DFT results

Compound	Space group	System	Method	Result
Cu2GaAlS4	I-4	+1.5% uniaxial strain along [110]	HSE	electron effective mass 0.23 m_e
In5Pd8Ni	Amm2, No. 38	-	MACE-MPA-0 (machine-learned potential)	bulk elastic modulus 111 GPa
C2N2S3	Pnma, No. 62	at 2 GPa	GW (G₀W₀@PBEsol)	theoretical band gap E_g 4.4 eV
PtTiTe4	P2/m, No. 10	at 4 GPa	rev-vdW-DF2	density of states within about 0.2 eV of the Fermi energy 0.642 states/eV per atom
TaLa2N3O	Immm, No. 71	-	MACE-MPA-0 (machine-learned potential)	lowest optical phonon frequency at Γ (imaginary shown as negative) -92.71 cm^-1
K2H2Te	C2/c, No. 15	-	PET-OMat-S (machine-learned potential)	G_VRH 6.76 GPa; aggregate Young's modulus Y (VRH) 17.23 GPa; polycrystalline Poisson's ratio ν (Hill average) 0.274; polycrystalline P-wave velocity 2.977 km s⁻¹; shear sound speed (polycrystalline) 1.662 km s⁻¹; Debye temperature from elastic constants 181.0 K
Mo2Ti2C3	R-3m, No. 166	-	r²SCAN	density 6.696 g/cm³; nearest-neighbor distance averaged over all atoms 2.116 Å; a-axis lattice constant 3.068 Å; length of lattice vector c 29.54 Å; average of the 3 shortest interatomic distances from the Ti site 2.067 Å
ordered In0.75Al0.25P0.75As0.25	P3m1, No. 156	-0.75% biaxial strain in the (0001) plane	PET-MAD-S 1.6+D3(BJ) (machine-learned potential)	strain energy E_s 1.272 meV/atom; avg. in-plane stress (+ = tension) -1.115 GPa